DFT results

We ran PET-OMAD-S (machine-learned potential) on In1 Pb3 Ru2 (space group No. 69) and found that its formation energy is 0.36 eV per atom.
We ran PET-OMat-S (machine-learned potential) on Cu1 Eu1 Ga3 (space group No. 107) (remark: not the ground state) and found that its formation energy is -0.45 eV per atom.
When Cu4La3SbO4S2Se2 (space group I4mm) is calculated with SevenNet-l3i5+D3(BJ) (machine-learned potential), the formation energy is -1.77 eV per atom.
When a sheet of plumboselite (Pb3SeO5) (space group Cmc21) (1 layer) is calculated with MACE-MPA-0 (machine-learned potential) (remark: doubtful: it includes the strain energy of another functional's geometry), the formation energy is -1.16 eV per atom.